1. Al3BP3As in Pmm2: DFT-r2SCAN longest distance from B to its first shell of neighbours 2.150 Å
2. GaB3Sb2As2 in Cm, -2% uniaxial strain along [010]: DFT-r2SCAN longest distance from B to its first shell of neighbours 2.395 Å, mean transverse strain 0.348 %
3. V2B3 in Cmcm, +2% (001) biaxial strain: DFT-r2SCAN longest distance from B to its first shell of neighbours 1.760 Å, strain normal to the (001) plane -0.693 %
4. CuTiB in Cmcm, -0.75% (001) biaxial strain: DFT-r2SCAN longest distance from B to its first shell of neighbours 1.756 Å, strain normal to the (001) plane 0.424 %
5. orthorhombic WB: DFT-r2SCAN longest distance from B to its first shell of neighbours 1.862 Å
6. In2AlBAs4 in Amm2, at 4 GPa: DFT-r2SCAN longest distance from B to its first shell of neighbours 2.269 Å, change in volume -4.942 %
7. BaBO3 in P1, at 4.5 GPa: DFT-r2SCAN longest distance from B to its first shell of neighbours 1.425 Å, change in volume -10.56 %
8. MgSrBaB2S6 in Cm, +2% (100) biaxial strain: DFT-r2SCAN longest distance from B to its first shell of neighbours 1.838 Å, strain normal to the (100) plane -1.252 %
9. BiSrBS4 in C2/m, -2.4% (100) biaxial strain: DFT-r2SCAN longest distance from B to its first shell of neighbours 1.796 Å, strain normal to the (100) plane 1.974 %
10. GaBNP in Pmc21, -3.6% uniaxial deformation along [100]: DFT-r2SCAN longest distance from B to its first shell of neighbours 1.674 Å, mean transverse strain 0.589 %
11. AlBN2 in Cm, +1% (100) biaxial strain: r2SCAN+rVV10 longest distance from B to its first shell of neighbours 1.522 Å, strain normal to the (100) plane -0.757 %
12. GaInB2N4 in Amm2, +1.2% uniaxial deformation along [010]: DFT-r2SCAN longest distance from B to its first shell of neighbours 1.817 Å, mean transverse strain -0.237 %